First-principles data

According to ωB97M-V//r2SCAN+rVV10, the reaction O-H* + Mo(NMe2)4 → O-Mo(NMe2)3* + HNMe2 (Mo(NMe2)4 = tetrakis(dimethylamido)molybdenum) at a full inhibitor layer of (dimethylamino)trimethylsilane (bound by SiMe3(NMe2) + H* → SiC3H9* + C2H7N; 2.8 per nm²) on a-SiO2 slab with 4.1 surface OH per nm² (cell footprint 1.45 nm²) (remark: not checked against measurements; from a constrained structure, not a true saddle; one patch of a glass that a learned potential made; the slab has a lower form) has a transition-state level, with the zero of energy at the separated reactants of 1.69 eV and a ΔE‡ (from the adsorbed state) of 2.31 eV.